Al3CuNi2 (space group Cmmm) was studied in HISS, where its calculated band gap equals 0.00 eV.
Sn4CuCo (space group P4/mmm) was studied in LDA, where its density of states within about 0.2 eV of the Fermi level equals 0.428 states/eV per atom.
Within PBEsol, CsSrH2F (space group P4/mmm) (+1% biaxial strain in the (001) plane) (remark: without LO-TO splitting) is found to have a top optical phonon of 1013 cm-1.
Within rVV10, Mo2WS5Se (space group P3m1) (remark: without LO-TO splitting) is found to have a top optical phonon of 440 cm-1.
Within DD-PBE0, GeSi4 (space group I-4m2) (under 1 GPa) is found to have a calculated smallest direct gap of 0.891 eV.
Be2Al2Si2P5N (space group P1) (-1.2% uniaxial strain along [100]) was studied in PBEsol (remark: without LO-TO splitting), where its top optical phonon equals 690 cm-1.
Within r²SCAN, CrW2Si2C5 (space group P3m1) is found to have a volume of 11.5 Å³/atom.
Within r2SCAN+SOC, In2Te (space group Cmcm) is found to have a density of states within about 0.2 eV of the Fermi level of 0.355 states/eV per atom.
MoSi2-type PdTi2 (space group I4/mmm) was studied in HSE03, where its calculated band gap equals 0.00 eV.
Within MACE-MPA-0 (machine-learned potential), Sb3O4I (space group P4/mmm) is found to have a volume of 18.1 Å³/atom.
Within HSE06, Sn3GeC2 (space group I-4m2) is found to have a volume of 19.5 Å³/atom.
Within PBEsol, Al2ZnCuY (space group I4mm) is found to have a resistivity times mean free path, ρλ (in the basal plane) of 11.69 10⁻¹⁶ Ω m², a resistivity times mean free path, ρλ (along c) of 12.26 10⁻¹⁶ Ω m², a Poisson's ratio (Hill average) of 0.268, a longitudinal speed of sound in a polycrystal of 5.655 km/s, a transverse speed of sound in a polycrystal of 3.185 km/s and an elastic Debye temperature of 407.7 K.